Calculated properties

Calculations on a (100) slab of Sn₄Au₃ (≈8-Å-thick layer, indices in the ordered crystal's lattice basis) with DFT (r2SCAN) yield a calculated band gap of 0.00 eV.